DFT results

unsupported 6-cation-layer (010) slab cleaved from ferroelectric o-HfO<sub>2</sub> (Pca21), bulk P along [001], NH-substituted surfaces (1 O replaced per 26 Å² on each) / r2SCAN+rVV10 (remark: not checked against measurements) / surface stress f<sub>xx</sub> (x along the 5.04 Å cell edge, tensile > 0) 3.02 N/m / surface stress perpendicular to the 5.04 Å cell edge (tensile positive) 3.66 N/m / magnitude of the surface shear stress along the 5.04 Å cell edge 3.61 N/m